First-principles data

Mo2TaV3C4 (P-3m1) was studied in PBEsol, where its mean density of states in a window of roughly ±0.2 eV centred on EF equals 0.609 states/eV per atom. Within r2SCAN, Hf2Ag (Cmmm) is found to have a mean density of states in a window of roughly ±0.2 eV centred on EF of 1.183 states/eV per atom, a VRH shear modulus G of 30.20 GPa, a VRH-averaged elastic modulus E of 83.30 GPa, a polycrystalline Poisson's ratio ν (Hill average) of 0.379, a longitudinal sound velocity vl (polycrystalline) of 3.479 km s⁻¹ and a vt (polycrystal) of 1.535 km s⁻¹. Within PBEsol+SOC, FeCo6Ge (P-6m2) is found to have a mean density of states in a window of roughly ±0.2 eV centred on EF of 1.158 states/eV per atom, a maximum spin magnetic moment on a single atom of 2.396 μB and a largest magnitude of the atomic orbital moment μL of 0.060 μB. Within rMS-RPBEl, IrSi (Pm-3m) (on the lattice of CoSi) is found to have a mean density of states in a window of roughly ±0.2 eV centred on EF of 0.914 states/eV per atom and a mean Fermi velocity ⟨vF⟩ of 3.985 10⁵ m/s.